Formula & Case & Theory & Remark & Vertical emission energy if radiative (electron capture at charge 0) [eV] & Vertical photoionization energy (electron release from charge -1) [eV] \\
\hline
m-HfO2 & Ru(Hf) center, net magnetization 2 μB (q = 0), 1 μB (q = -1) & r²SCAN & such energies were too low in their lab check & 1.58 & 3.13 \\